DFT results

formula	space group	system	method	Seebeck coefficient at 300 K and a hole concentration of 10²⁰ cm⁻³ (scattering rate proportional to the DOS) [μV K⁻¹]
In2GeS	I-42d	temperature: 300, doping: 20	scattering in proportion to the density of states in r2SCAN with spin-orbit coupling	136